Calculations on stannite CCdTS (space group I-42m, #121) with PET-OMAD-S (machine-learned potential) (remark: without LO-TO splitting) yield a highest zone-center phonon frequency of 335 cm-1.

Calculations on TaVGa2 (space group Amm2) with MS-PBEl yield a formation energy of -0.18 eV/atom.